P in a subsurface interstitial site of stepped Ru(10-15), 1.0 P atoms/nm², lowest-energy site 2.15–4.3 Å below the surface / rev-vdW-DF2 (remark: metastable, as a structure with a displaced host atom lies over 1 eV lower) / maximal displacement magnitude among host atoms 0.36 Å / energy cost of distorting the host lattice 3.18 eV